Simulation summary

1. titanium (space group P63/mmc), interstitial hydrogen (H_i) diffusion, slowest diffusion direction, almost isotropic, tunneling neglected: RPBE + harmonic transition-state theory on rescaled r²SCAN geometries and vibrations (remark: the same calculation in r2SCAN missed its lab check on activation energies) base-10 logarithm of the diffusivity D (m²/s) at 100 °C -12.9, base-10 logarithm of the diffusivity D (m²/s) at 400 °C -9.9, base-10 logarithm of the diffusivity D (m²/s) at 800 °C -8.5, diffusion activation energy Q (from the slope of the Arrhenius plot at 400 °C) 0.49 eV, log₁₀[D₀/(m² s⁻¹)] at 400 °C -6.2
2. polar orthorhombic (Pca21) HfO2 with Gd on 6.25% of the cation sites and compensating vacancies on 1.56% of the O sites, (001) film at -1% biaxial strain, one quasi-random Hf30Gd2O63 cell, single domain, axis 1 the long one and 3 along the polarization as counted from fluorite: DFT (LDA) (remark: not checked against measurements) elastic stiffness C11 433 GPa, elastic stiffness C22 400 GPa, elastic stiffness C33 404 GPa, elastic stiffness C23 144 GPa, elastic stiffness C13 146 GPa, elastic stiffness C12 188 GPa
3. β-silicon nitride (space group P63/m), pair made of oxygen incorporated on the nitrogen sublattice and a nitrogen vacancy, most stable configuration on the diffusion path: DD-r²SCAN (remark: a rival form or path lies close; the pair may not be bound; not checked against measurements) relaxation volume in charge state +2 with the Fermi level at the valence band maximum -2.2 Å³, charge-state +2 relaxation volume, Fermi level pinned to the conduction band edge 2.3 Å³
4. aqueous-phase deprotonation reaction [La(OH)(H2O)7]²⁺ → [La(OH)2(H2O)6]⁺ + H⁺: r²SCAN-D4/SMD//B3LYP-D4 with 12 explicit outer waters (remark: the same calculation in ωB97M-V/SMD missed its lab check; the method's mean absolute error on like measurements is 2.6 log units) pK_a at 25 °C 7.1